Simulation summary

r²SCAN+rVV10 run on WHfSe2Te2 [P-6m2] finished: density of states within about 0.2 eV of the Fermi energy = 0.287 states/eV per atom
optB88-vdW run on Co2CaSiSb [I4mm], under biaxial strain of -2.4% in the (001) plane finished: density of states within about 0.2 eV of the Fermi energy = 0.488 states/eV per atom
r²SCAN-L run on ZnCoHf2Ge2 [P3m1] finished: density of states within about 0.2 eV of the Fermi energy = 0.557 states/eV per atom
LDA run on PdIn2 [I4/mcm] (remark: doubtful) finished: density of states within about 0.2 eV of the Fermi energy = 0.363 states/eV per atom
r²SCAN+D3(BJ)-ATM run on VTiSiC3 [P3m1], at 6 GPa finished: density of states within about 0.2 eV of the Fermi energy = 0.388 states/eV per atom
HSE06 run on Zr2Mg3 [R-3m], +3% biaxial (0001) strain at constant perpendicular cell length finished: density of states within about 0.2 eV of the Fermi energy = 0.369 states/eV per atom, ΔE vs. the undeformed cell = 19.05 meV per atom, mean in-plane stress σ∥ (positive = tensile) = 4.075 GPa
vdW-DF-cx run on Pd3Al [Pm-3m] finished: density of states within about 0.2 eV of the Fermi energy = 0.794 states/eV per atom, mean carrier speed at the Fermi energy = 3.581 10⁵ m/s
PBEsol run on ordered W0.5Mo0.5Ru [P4/mmm] finished: density of states within about 0.2 eV of the Fermi energy = 1.014 states/eV per atom, mean carrier speed at the Fermi energy = 5.244 10⁵ m/s, shear modulus (VRH average) = 131.0 GPa, Hill-averaged Young's modulus = 345.5 GPa, c11 = 542.6 GPa, c12 = 141.6 GPa
HSE06 run on AlPd2Y [P63/mmc], at 6 GPa finished: density of states within about 0.2 eV of the Fermi energy = 0.449 states/eV per atom
optB88-vdW run on C40 TaGe2 finished: density of states within about 0.2 eV of the Fermi energy = 0.370 states/eV per atom
LDA run on SnAlLi [F-43m], in the LiAlGe lattice finished: density of states within about 0.2 eV of the Fermi energy = 0.047 states/eV per atom, shear modulus (VRH average) = 42.05 GPa, Hill-averaged Young's modulus = 112.0 GPa, c11 = 148.9 GPa, c12 = 91.82 GPa, c44 = 54.52 GPa
LDA run on CoFe2 [I4/mmm], at 12 GPa finished: density of states within about 0.2 eV of the Fermi energy = 0.752 states/eV per atom, mean carrier speed at the Fermi energy = 3.740 10⁵ m/s, spin polarization ratio near the Fermi energy = -28.56 %, largest on-site spin moment = 2.513 μ_B
r²SCAN+SOC run on ZnCuSr2 [R3m], +1.2% uniaxial deformation along [11-20] finished: density of states within about 0.2 eV of the Fermi energy = 0.668 states/eV per atom, mean carrier speed at the Fermi energy = 5.202 10⁵ m/s
LDA run on Ga3Pd2 [P-3m1] finished: density of states within about 0.2 eV of the Fermi energy = 0.273 states/eV per atom
HISS run on ZrTi2CuO [I4/mcm] finished: density of states within about 0.2 eV of the Fermi energy = 0.500 states/eV per atom
r2SCAN run on Al4TiAg3 [P4/mmm] finished: density of states within about 0.2 eV of the Fermi energy = 0.396 states/eV per atom